Simulation summary

According to DFT (r2SCAN), Mo3 Rh5 (space group Amm2, orthorhombic) has a single-crystal elastic constant C44 of 138 GPa, a single-crystal elastic constant C55 of 139 GPa and a single-crystal elastic constant C66 of 133 GPa.
At the DFT (r2SCAN) level, Ba2CuGa3 (space group Pmm2) shows a single-crystal elastic constant C44 of 15.1 GPa, a single-crystal elastic constant C55 of 19.1 GPa and a single-crystal elastic constant C66 of 20.0 GPa.